DFT (PBEsol) predicts that ordered Hf₀.₅Ti₀.₅NiGe₂ in P4mm (at 10 GPa) has a volume of 14 Å³ per atom. DFT-LDA predicts that ordered In₀.₅Al₀.₅P₀.₅As₀.₅ in Pmm2 (-1.2% (010) biaxial strain) has a volume of 23 Å³ per atom. DFT (PBEsol) gives the La-Y compound LaY₃ in P-6m2 a volume of 32 Å³ per atom. r2SCAN meta-GGA gives chalcopyrite CdSnAs2 in I-42d (+1% uniaxial strain along [110]) a volume of 28 Å³ per atom. DFT (PBEsol) predicts that Ag₅ScF₈ (silver scandium fluoride) in C2/m has a volume of 15 Å³ per atom. SG4 gives Ag4Br3I in Pm-3m a volume of 24 Å³ per atom. r2SCAN meta-GGA predicts that Cs3NbO2S2 in Imm2 has a volume of 35 Å³ per atom. r2SCAN meta-GGA predicts that the Ir-Ag compound Ir₂Ag₃ in R-3m has a volume of 16 Å³ per atom. DFT (PBEsol) predicts that Nb3Pd in Pm-3n has a volume of 17 Å³ per atom. PET-MAD-S 1.6 (machine-learned potential) gives RbInSe in P21/m a volume of 34 Å³ per atom. MACE-MPA-0 (machine-learned potential) gives Ti₆N (titanium nitride) in Cmmm a volume of 15 Å³ per atom. SevenNet-l3i5 (machine-learned potential) gives Co₂SnGe₂ (cobalt tin germanide) in P-3m1 a volume of 16 Å³ per atom. DFT (PBEsol) predicts that SrZrAs₂O₈ in C2/m has a volume of 15 Å³ per atom. HSE06 hybrid DFT gives K2CaHfS4 in P2/m a volume of 25 Å³ per atom. DFT (PBEsol) gives the Sr-Nb-Au compound SrNb₂Au₂ in I4/mmm a volume of 21 Å³ per atom. BLYP gives ordered In₀.₇₅Ga₀.₂₅As₀.₂₅Sb₀.₇₅ in R3m a volume of 36 Å³ per atom.